Computed values

1. a-InGaZnO4 cooled at a rate of 3 × 10¹² K/s, In atom (neighbours O at 2.05, 2.07, 2.10 and 2.20 Å; nearest metal Ga at 2.98 Å; 2.12 Å from the defect) at an O vacancy (charge +1; the missing O was bonded to 2 In, 1 Ga and 1 Zn; nearest metals Ga at 1.6 Å, Zn at 2.0 Å, In at 2.1 Å, In at 2.5 Å and Zn at 3.3 Å): LAK on r2SCAN geometries (remark: a learned potential made the glass; this form is never the stable one in HSE06) l = 0 component of the spin population in the atom's PAW augmentation sphere 0.011 electrons, n_p↑ − n_p↓ within the atomic PAW sphere 0.028 electrons, d component of the site-projected spin magnetisation (PAW sphere) 0.012 electrons